Computed values

Compound, Case, Theory, Result
"wz-AlN:Mg,W with 37.5% Mg and 12.5% W as percentages of all cation sites", "cell and ions relaxed to zero stress, single Al24Mg18W6N48 SQS cell", r2SCAN+rVV10, Bader charge of Mg (average) 1.70 e
HfO2 with the monoclinic P21/c structure and dual cation substitution by Mg (3.12%) and W (3.12%), "cell and ions relaxed to zero stress, single Hf30MgWO64 SQS cell", r2SCAN+rVV10, Bader charge of Mg (average) 1.78 e; Bader charge of Hf (average) 2.72 e; Bader charge of W (average) 3.14 e; Bader charge of O (average) -1.35 e
"wz-Al0.67Sc0.33N:Mg,Si with 8.33% Mg and 8.33% Si as percentages of all cation sites", "cell and ions relaxed to zero stress, single Al24Sc16Si4Mg4N48 SQS cell", r2SCAN+rVV10, Bader charge of Mg (average) 1.70 e